First-principles data

When Ga<sub>4</sub>SnO<sub>8</sub> (space group #12) is calculated with DFT (r2SCAN), the theoretical density is 5.81 g/cm3, the decomposition energy ΔE<sub>d</sub> (compound minus competing phases) is 10 meV atom⁻¹ and the cohesive energy (E<sub>coh</sub>) is 4.90 eV atom⁻¹.
When Pm-3m Ni3Si(111) on P63/mmc MoSe2(0001) is calculated with r²SCAN+rVV10 (remark: this method failed a lab check: work of separation), the ideal work of separation is 1.06 J/m2.
We ran r²SCAN+rVV10 with HSE06 band edges on InSe(0001) [R3m] grown on LaVO<sub>4</sub>(010) [P2<sub>1</sub>/c] and found that its valence band offset E<sub>v</sub>(InSe) − E<sub>v</sub>(LaVO<sub>4</sub>) is 2.56 eV and its conduction band offset E<sub>c</sub>(InSe) − E<sub>c</sub>(LaVO<sub>4</sub>) is -1.43 eV.
We ran r²SCAN+rVV10 on Pnma SrV2O6(100) on P42/nmc ZrO2(101) and found that its ideal work of separation is 0.357 J/m2, its shortest interatomic distance across the interface is 2.26 Å and its interface dipole Δ is -0.777 eV.
We ran r²SCAN+rVV10 with HSE06 band edges on the ScS(100) [Fm-3m]/CdS(100) [F-43m] contact (remark: this method failed a lab check: a barrier's change between two metals on one substrate) and found that its Schottky barrier to the conduction band is 0.0448 eV and its Schottky barrier to the valence band is 2.07 eV.
We ran DFT (r2SCAN) on tetragonal KBiF4 (space group P4/mmm) and found that its net magnetization is 0.00 μB/atom.
We ran r²SCAN+rVV10 on Bi(0001) [R-3m] grown on Bi<sub>2</sub>Te<sub>2</sub>Se(0001) [R-3m] and found that its shortest interatomic distance across the interface is 3.71 Å and its interface dipole Δ is -0.453 eV.
When KF(100) [Fm-3m] grown on SrO(100) [Fm-3m], fit 2 is calculated with r²SCAN+rVV10, the ideal work of separation is 0.269 J/m2, the shortest interatomic distance across the interface is 2.79 Å and the interface dipole Δ is -0.635 eV.